Calculated properties

formula; space group; case; functional; remark; result
W; Im-3m; Os dissolved; RPBE on r²SCAN geometries; the same calculation in r2SCAN missed its lab check on differences between solutes; equilibrium activation energy of diffusion by vacancies, from its most stable site 4.32 eV
HfZrO4; Pc; W-Al pair (WHf–AlZr), polar orthorhombic phase, Hf and Zr in alternate (001) planes, charge -1, spin 1, about C1 symmetry, nucleus: O with 1 W at 2.05 Å, 1 Al at 2.08 Å, 1 Zr at 2.11 Å and 1 Hf at 2.24 Å, 2.05 Å from the atom with the most spin; r²SCAN on HSE06 geometries; in a test radical the isotropic part was over 25% off the all-electron value; "isotropic ¹⁷O hyperfine coupling a -2.15 MHz; axial ¹⁷O hyperfine coupling b (A∥ = a + 2b) 2.28 MHz"